Computed values

triclinic SrLa8Sc7O24 in P-1
functional: HSE06
remark: the magnetic order is undecided
largest atomic moment: 0.36 μB
magnetisation: 0.02 T